We ran PBEsol on Ag2In3 (C2/m) (at 1 GPa) (remark: doubtful: the k-mesh, or the interpolation on it, may be too coarse) and found that its density of states within about 0.2 eV of the Fermi energy is 0.359 states/eV per atom.
When W3MoO12 (P4/mmm) is calculated with r2SCAN, the cell parameter a is 7.609 angstrom, the unit-cell parameter c is 3.804 angstrom, the density ρ is 6.329 g/cm3, the ⟨d<sub>NN</sub>⟩ is 1.901 angstrom, the shortest W–neighbor distance in the first coordination shell is 1.902 angstrom and the longest W–X distance (X = first-shell neighbor) is 1.907 angstrom.
We ran PBE on Zr2FeSe2S2 (Cm) (+1% biaxial strain in the (001) plane) and found that its largest atomic spin magnetic moment is 2.261 μ_B, its strain energy E<sub>s</sub> is 1.484 meV/atom and its average in-plane stress (tensile positive) is 1.181 GPa.
We ran MACE-MPA-0 (machine-learned potential) on MgZnO<sub>2</sub> (Cm, no. 8) and found that its cell volume per atom is 12.3 Å³/atom.